c-BN, interstitial Cl atom, charge state +1, free-carrier scattering neglected, defect concentration 1 × 10²⁰ cm⁻³ by PBEsol (partly with r²SCAN force constants) + T-matrix and Boltzmann transport (remark: the same calculation in r2SCAN missed its lab check on dopants that give free carriers; the defect's scattering is probably a little low; may not be converged in the phonon mesh; from a small supercell, whose images affect the defect strongly; rough, as an atom is too loosely held to be harmonic; rough, as its distortion may be an artifact of one k-point) -> κ_lat(200 K) 266 W/m·K, κ_lat(400 K) 240 W/m·K, κ_lat(600 K) 214 W/m·K
alpha-Al2O3 [R-3c], Bi dopant on an Al site, q = +2, defect density 1×10²⁰ cm⁻³, without phonon-carrier scattering, orientational average by HSE06 (partly with r²SCAN force constants) + T-matrix and Boltzmann transport (remark: the same calculation in r2SCAN missed its lab check on dopants that give free carriers; the defect's scattering is probably a little low; may not be converged in the phonon mesh) -> κ_lat(200 K) 34.9 W/m·K, κ_lat(400 K) 18.4 W/m·K, κ_lat(600 K) 13.0 W/m·K
cubic InP [F-43m], interstitial Pt atom, neutral, defect concentration 1 × 10²⁰ cm⁻³ by r²SCAN + T-matrix and Boltzmann transport (remark: this method missed its lab check; rough, as an atom is too loosely held to be harmonic) -> κ_lat(200 K) 13.9 W/m·K, κ_lat(400 K) 9.53 W/m·K, κ_lat(600 K) 7.40 W/m·K
zinc-blende GeSi [F-43m], Cd on Si's site, ordered model, charge -2, no free-carrier scattering, 1e20 defects/cm³ by HSE06 (partly with r²SCAN force constants) + T-matrix and Boltzmann transport (remark: the same calculation in r2SCAN missed its lab check on dopants that give free carriers; the real, disordered material conducts heat much less well) -> κ_lat(200 K) 59.1 W/m·K, κ_lat(400 K) 35.0 W/m·K, κ_lat(600 K) 26.6 W/m·K
4H-SiC [P63mc], Ca on C's site, 4H polytype, hexagonal (h) C site, charge +2, Ca relaxed off the site, no free-carrier scattering, 1e20 defects/cm³, averaged over directions by HSE06 (partly with r²SCAN force constants) + T-matrix and Boltzmann transport (remark: the same calculation in r2SCAN missed its lab check on dopants that give free carriers; the defect's scattering is probably a little low; may not be converged in the phonon mesh; rough, as its electronic state depends on the k-points) -> κ_lat(200 K) 234 W/m·K, κ_lat(400 K) 113 W/m·K, κ_lat(600 K) 80.5 W/m·K
ZnInGaO4 [R3m], Ba on In's site, ordered model, charge -1, no free-carrier scattering, 1e20 defects/cm³, averaged over directions by HSE06 (partly with r²SCAN force constants) + T-matrix and Boltzmann transport (remark: the same calculation in r2SCAN missed its lab check on dopants that give free carriers; the defect's scattering is probably a little low; the real, disordered material conducts heat much less well) -> κ_lat(200 K) 31.7 W/m·K, κ_lat(400 K) 14.5 W/m·K, κ_lat(600 K) 9.41 W/m·K
bixbyite In2O3, Li dopant on an In site, In site of C2 symmetry, charge state +1, 1 unpaired electrons, carrier scattering excluded, 1×10^20 cm^-3 defects by HSE06 (partly with r²SCAN force constants) + T-matrix and Boltzmann transport (remark: the same calculation in r2SCAN missed its lab check on dopants that give free carriers; the defect's scattering is probably a little low; leaves out scattering by the defect's spin or reorientation; rough, as an atom is too loosely held to be harmonic) -> κ_lat(200 K) 15.1 W/m·K, κ_lat(400 K) 7.73 W/m·K, κ_lat(600 K) 5.50 W/m·K
wurtzite ZnO, interstitial Fe atom, orientation-averaged, defect charge +2, spin moment 4 μ_B, concentration 1·10²⁰ cm⁻³, neglecting scattering by free electrons and holes by HSE06 (partly with r²SCAN force constants) + T-matrix and Boltzmann transport (remark: the same calculation in r2SCAN missed its lab check on dopants that give free carriers; the defect's scattering is probably a little low; leaves out scattering by the defect's spin or reorientation) -> κ_lat(200 K) 39.8 W/m·K, κ_lat(400 K) 22.2 W/m·K, κ_lat(600 K) 15.3 W/m·K
zinc-blende GaAs, Ta dopant on a Ga site, charge state +2, free-carrier scattering neglected, defect concentration 1 × 10²⁰ cm⁻³ by HSE06 (partly with r²SCAN force constants) + T-matrix and Boltzmann transport (remark: the same calculation in r2SCAN missed its lab check on dopants that give free carriers; the defect's scattering is probably a little low; from a small supercell, whose images affect the defect strongly) -> κ_lat(200 K) 27.8 W/m·K, κ_lat(400 K) 17.0 W/m·K, κ_lat(600 K) 12.5 W/m·K
wurtzite AlN [P63mc], Ti on Al's site, charge -1, 2 unpaired electrons, no free-carrier scattering, 1e20 defects/cm³, averaged over directions by r²SCAN + T-matrix and Boltzmann transport (remark: this method missed its lab check on dopants that give free carriers; the defect's scattering is probably a little low; leaves out scattering by the defect's spin or reorientation) -> κ_lat(200 K) 237 W/m·K, κ_lat(400 K) 120 W/m·K, κ_lat(600 K) 84.3 W/m·K
wurtzite GaN [P63mc], Cr on Ga's site, neutral, 3 unpaired electrons, 1e20 defects/cm³, averaged over directions by HSE06 (partly with r²SCAN force constants) + T-matrix and Boltzmann transport (remark: the same calculation in r2SCAN missed its lab check; leaves out scattering by the defect's spin or reorientation; from a small supercell, whose images affect the defect strongly; the force constants are rough) -> κ_lat(200 K) 182 W/m·K, κ_lat(400 K) 106 W/m·K, κ_lat(600 K) 75.0 W/m·K
α-Ga2O3, N dopant on an O site, q = +5, N relaxed off-site to a vacancy–interstitial-like geometry, no electron–phonon scattering, defect density 1e20 cm⁻³, isotropic average by r²SCAN + T-matrix and Boltzmann transport (remark: this method missed its lab check on dopants that give free carriers; the defect's scattering is probably a little low) -> κ_lat(200 K) 14.7 W/m·K, κ_lat(400 K) 8.32 W/m·K, κ_lat(600 K) 6.02 W/m·K
c-Si, substitutional Mn, 1 × 10^20 defects per cm^3, each with charge +1 and 2 unpaired electrons, no phonon scattering by free carriers by HSE06 (partly with r²SCAN force constants) + T-matrix and Boltzmann transport (remark: the same calculation in r2SCAN missed its lab check on dopants that give free carriers; leaves out scattering by the defect's spin or reorientation; from a small supercell, whose images affect the defect strongly) -> κ_lat(200 K) 110 W/m·K, κ_lat(400 K) 60.7 W/m·K, κ_lat(600 K) 43.4 W/m·K